| compound | case | method | remark | eff. coordination no., cation layer 1 from the positive-polarization side | eff. coordination no., cation layer 2 from the positive-polarization side | eff. coordination no., cation layer 3 from the positive-polarization side | eff. coordination no., cation layer 4 from the positive-polarization side | eff. coordination no., cation layer 5 from the positive-polarization side | eff. coordination no., cation layer 6 from the positive-polarization side |
|---|---|---|---|---|---|---|---|---|---|
| a free-standing (011) film of 6 cation layers cut from polar orthorhombic (Pca21) HfO2 | polar axis c, 1×2 cell, with 1 × (O²⁻ added on the positive face and O²⁻ taken off on the negative face) per 74 Å² cell | r2SCAN+rVV10 | not checked against measurements | 5.1 | 6.6 | 6.8 | 6.7 | 6.5 | 5.0 |
| isolated slab with 8 metal-atom layers built from bulk ferroelectric Pca21 ZrO2 in the (011) orientation | polar axis c, at +3% biaxial strain, with 1 × (OH⁻ added on the positive face and H⁺ added on the negative face) per 40 Å² cell | r2SCAN+rVV10 | not checked against measurements | 5.5 | 6.4 | 6.6 | 6.4 | 6.3 | 6.3 |
| isolated slab with 6 metal-atom layers built from bulk ferroelectric Pca21 Hf0.5Zr0.5O2 in the (100) orientation | polar axis c, Hf and Zr in alternate planes, 1×2 cell, bare | r2SCAN+rVV10 | not checked against measurements | 4.8 | 6.1 | 6.5 | 6.5 | 6.1 | 4.8 |